CuS3Ta (#11)
functional: r2SCAN+rVV10
mh* (DOS): 3.2 mₑ
VB effective density of states at room temperature: 1.4e+20 per cm³
ΔE(VB1–VB2): 0.02 eV

KHF2 (R-3m)
functional: r²SCAN
effective mass of electrons: 0.66 mₑ

Zr2FeCo (Fm-3m)
functional: r²SCAN
partial DOS of Zr 4d states at EF per eV and Zr atom: 0.43
partial DOS of Fe 3d states at EF per eV and Fe atom: 0.34
partial DOS of Co 3d states at EF per eV and Co atom: 0.25

Fe7O8 (#2)
functional: r2SCAN+U
stiffness matrix element C11: 270 GPa
stiffness matrix element C12: 114 GPa
stiffness matrix element C13: 110 GPa
stiffness matrix element C22: 248 GPa
stiffness matrix element C23: 107 GPa
stiffness matrix element C33: 233 GPa